{"formula": "chalcopyrite As2CdGe", "case": "(102) face", "xc": "r²SCAN+rVV10", "specific surface energy [J/m2]": 0.72}
{"formula": "PoRa", "sg": "Fm-3m", "case": "(100) face", "xc": "r²SCAN+rVV10", "specific surface energy [J/m2]": 0.34}